Simulation summary

When the (10-10) surface of AgCuF6 in R-3 (4.5 Å film) is calculated with r2SCAN+rVV10, the net spin moment is 0.00 μB per atom. When the (110) surface of Mn2Fe3Pt2Ni3 in P4mm (3.7 Å film) is calculated with HSEsol (remark: not the ground state), the net spin moment is 2.24 μB per atom. When MoCo₄ in C2/m is calculated with SOGGA, the net spin moment is 0.84 μB per atom. We ran DFT-HSE06 on Cr₄SnS₈(110) surface in F4̄3m (10.6 Å slab) and found that its net spin moment is 0.82 μB per atom. When the (001) surface of GdCrO3 in Pnma (10.5 Å film) is calculated with DFT-PBEsol (remark: not the ground state), the net spin moment is 2.00 μB per atom. When CoAg₃Cu₂(100) surface in C2/m (8.2 Å slab) is calculated with DFT-r2SCAN, the net spin moment is 0.30 μB per atom. When CrIn₂Se₂S₂ in Imma is calculated with BEEF-vdW, the net spin moment is 0.46 μB per atom. When IrCo₇Ni₂(110) surface in C2/m (9.8 Å slab) is calculated with DFT-r2SCAN, the net spin moment is 1.58 μB per atom. When a slab model of the (001) surface of VPt₃ (t_film ≈ 9 Å, surface ∥ parent {0001}_hex, Pd replacing the outermost Pt) is calculated with DFT-HSE06, the net spin moment is 0.43 μB per atom. We ran CAM-B3LYP on NaLiMgCoF₆ in R3 and found that its net spin moment is 0.30 μB per atom. We ran r2SCAN+D3(BJ)-ATM on Ti4Cu5Ag in Cmmm and found that its net spin moment is 0.29 μB per atom. We ran DFT-PBEsol on a slab model of the (100) surface of MnAl (film thickness ~8 Å, plane indexed on the ordered lattice) and found that its net spin moment is 1.22 μB per atom. We ran DFT-r2SCAN on Sc₄CoNi₃(110) surface in P4/mmm (6.6 Å slab) and found that its net spin moment is 0.09 μB per atom. We ran DFT-PBEsol on a (110) film of Pt3Cu (about 10 Å thick ({100} on the underlying cubic axes), with Ti for the outermost Pt) and found that its net spin moment is 0.35 μB per atom. We ran DFT-HSE06 on Co₃Si in Cmcm and found that its net spin moment is 1.05 μB per atom. We ran DFT-PBEsol on Mg₂MnSe₃(100) surface in Imm2 (8.4 Å slab) (remark: not the ground state) and found that its net spin moment is 0.83 μB per atom. When a slab model of the (001) surface of CrPd₄ (around 8 Å in thickness) is calculated with DFT-r2SCAN (remark: not the ground state), the net spin moment is 0.71 μB per atom. When VMnRuCo(110) surface in F4̄3m (4.1 Å slab) is calculated with r2SCAN+rVV10 (remark: doubtful), the net spin moment is 1.10 μB per atom. We ran DFT-r2SCAN on CrRh₅ in Cmmm and found that its net spin moment is 0.14 μB per atom. We ran PBEsol+SOC on K₂IrBr₆(001) surface in C2/m (5.9 Å slab) and found that its net spin moment is 0.03 μB per atom. We ran HISS on FePt₃Ga in C2/c and found that its net spin moment is 0.86 μB per atom. We ran vdW-DF2 on NbVMn₂(110) surface in P4/mmm (8.3 Å slab) (remark: doubtful: the run may have ended in a false, metastable or unconverged electronic or spin state) and found that its net spin moment is 0.02 μB per atom. We ran vdW-DF2 on Fe2ZnAl in I-4m2 and found that its net spin moment is 1.11 μB per atom. When Ta2TiO6 in P42/mnm is calculated with r2SCAN+rVV10, the net spin moment is 0.22 μB per atom.